DFT-PBEsol predicts that Ti₄Co₃Cu (space group Pmmm) has a computed band gap of 0.00 eV. rev-vdW-DF2 gives SrCuTeF (space group P4/nmm) (-1.2% axial strain in the [100] direction) an E(ε) − E(0) of 0.354 meV/atom and a uniaxial stress σ (positive in tension) of -0.805 GPa. rVV10 gives MoTeS₄ (space group P2/m) ((100) biaxial strain, ε = +2%) (remark: doubtful: it relaxed to a cell whose proportions differ from the given one's by over 8%; without LO-TO splitting) a highest phonon wavenumber at q = 0 (without LO–TO splitting) of 293 cm^-1. HISS gives Sr₃NbSn₂O₉ (space group P3̄m1) (in the unit cell of Ba₃NbSn₂O₉) a D(E) averaged from about 0.4 eV below to about 0.4 eV above E_F of 0.189 states/eV per atom. DFT-PBEsol predicts that Mg2Cd3ZnTe6 (space group C222) has a bulk modulus of 41 GPa. MEAM (force field) predicts that D03-ordered Fe₃Al ((001) biaxial strain, ε = +1%) has a lowest zone-centre optic mode frequency (negative when imaginary) of 224.4 cm^-1. DFT-r2SCAN predicts that MgLiCuSnSe4 (space group I-4) has a computed band gap of 0.92 eV. HISS+SOC predicts that Hg2Zn2SSe3 (space group R3m) has a mean atomic volume of 24.7 Å³/atom.